Q: What does LAK on r2SCAN geometries give for a Ga atom (bonded to 4 O; 2.96 Å from the defect) at an O vacancy holding one H (charge +1; as H on metal; the missing O was bonded to 2 In and 1 Ga; nearest metals In at 2.0 Å, Ga at 2.0 Å, In at 2.1 Å, Ga at 3.0 Å and In at 3.5 Å) in underdense amorphous InGaZnO$_{4}$ of density 5.24 g/cm³ (remark: such values missed their lab check; a learned potential made the glass)?
A: The quadrupole coupling C_Q of ⁷¹Ga is 15.7 MHz.